Calculations on SnSe (tin(II) selenide) (space group R3m, rhombohedral) with r²SCAN+rVV10 yield an energy separation between the two highest valence bands of 2.40 eV.
With r²SCAN+rVV10, we obtain for ordered Hg0.5Zn0.5Te (space group Pna21, orthorhombic) an energy separation between the two highest valence bands of 0.00 eV.
Calculations on Cs2Ca3S4O16 (space group P21/c, monoclinic) with r²SCAN yield an energy separation between the two highest valence bands of 0.00 eV.
Calculations on sodium promethium selenide (NaPmSe2) (space group R-3m, rhombohedral) with r²SCAN+rVV10 yield an energy separation between the two highest valence bands of 0.00 eV.